- O6Se2Zr (P-3m1), -3% isotropic strain within the (0001) plane: r2SCAN+D3(BJ) me* 0.80 m₀
- Cd3SeTe2 (P-3m1): r2SCAN average DOS within approximately ±0.4 eV of the Fermi level 0.288 states/eV per atom